α-quartz SiO2(0001) slab at a geminal hydroxyl coverage of 9.7 OH/nm², etch step (*O)SiF3 + HCl(g) + H2O(g) → *OH + H2O(g) + SiClF3(g) (HCl breaking the last Si-O back bond, with H2O as the proton's relay; once the site has reacted with 1 HF), 1.44 nm² cell
functional: RPBE//r²SCAN+rVV10
remark: r2SCAN+rVV10 missed its lab check on barriers; a better way to the gas may need less; a proton is already shared or passed in the adsorbed state
overall barrier (largest rise from any state to a later one, desorption included): 1.94 eV